Calculated properties

W2Mo5 (C2/m), (001) surface, 5.2 Å film by r2SCAN meta-GGA (remark: doubtful: it includes the strain energy of another functional's geometry) => surface energy 3.55 J/m²
CuBiOTe (P4/nmm), (100) surface, 6.1 Å film by DFT (PBE) => surface energy 0.35 J/m²
beta-HgS (F-43m), (110) surface, 10.4 Å film by PET-OMat-S+D3(BJ) (machine-learned potential) => surface energy 0.37 J/m²
ordered CuIn₀.₅Al₀.₅O₂(11-20) surface (P-3m1), thickness t = 7.7 Å by MACE-MPA-0 (machine-learned potential) => surface energy 0.71 J/m²
rock-salt ScBi (Fm-3m), (110) surface, 8.4 Å film by PET-OMAD-S (machine-learned potential) => surface energy 0.98 J/m²
Al(001) surface, thickness t = 8.0 Å by WC (remark: doubtful: it includes the strain energy of another functional's geometry) => surface energy 1.10 J/m² [experiment: Al (Fm-3m): mean surface energy 1.1 J/m² (300 K, approximate)]
Li₂PdO₂(010) surface (Immm), thickness t = 7.6 Å by DFT (PBEsol) (remark: doubtful: it includes the strain energy of another functional's geometry) => surface energy 0.68 J/m²
YInN₂(001) surface (I4₁/amd), thickness t = 7.0 Å by DFT (PBE) => surface energy 0.95 J/m²